Crystal & Space group & System & Method & Result \\
\hline
indium aluminum phosphide In$_{2}$AlP$_{3}$ & Imm2, orthorhombic & - & hybrid DFT (HSE06) & computed least direct gap 2.14 eV; density 4.07 g/cm³; energy above competing phases 8 meV/atom \\
niobium nitride Nb$_{2}$N$_{3}$ & P-4m2, tetragonal & face: (0 0 1) & DFT (r2SCAN) & surface energy of the lowest termination of (001) 1.48 J/m²; work function of the lowest termination of (001) 5.29 eV \\